Simulation summary

## K3NbSe2Te2 [No. 42]
PET-OMat-S (machine-learned potential) results
bulk modulus: 13 GPa

## KInH [No. 166]
PET-MAD-S 1.6 (machine-learned potential) results
bulk modulus: 20 GPa

## BeGeSb2 [No. 122]
PET-OMat-S (machine-learned potential) results
bulk modulus: 52 GPa

## ZrSe2 [No. 227]
PET-OMAD-S (machine-learned potential) results
bulk modulus: 38 GPa

## 2H-BaNiO3 [No. 194]
r²SCAN results
bulk modulus: 99 GPa

## LaYFe2CSi2 [Cm]
HSE results
bulk modulus: 111 GPa

## NbAu2Zn3 [No. 123]
MACE-MPA-0 (machine-learned potential) results
bulk modulus: 128 GPa

## ZrTi3B2 [No. 8]
GGA-PBEsol results
bulk modulus: 149 GPa

## InAlGa2P3As [No. 6]
GGA-PBEsol results
bulk modulus: 76 GPa

## Zr4Cu3 [No. 139]
GGA-PBEsol results
bulk modulus: 123 GPa

## Ga3Al3P2As4 [No. 25]
PET-MAD-S 1.6 (machine-learned potential) results
bulk modulus: 70 GPa

## CsBaIrH6 [No. 216]
MACE-MPA-0 (machine-learned potential) results
bulk modulus: 39 GPa

## V2CdBr6 [No. 12]
SevenNet-l3i5+D3(BJ) (machine-learned potential) results
remark: not the ground state
bulk modulus: 21 GPa

## Pt3Cu4 [No. 12]
GGA-PBEsol results
bulk modulus: 215 GPa

## TiTaMn [No. 107]
PET-OMat-S (machine-learned potential) results
bulk modulus: 178 GPa

## K2FeRuS6 [No. 160]
r²SCAN results
bulk modulus: 36 GPa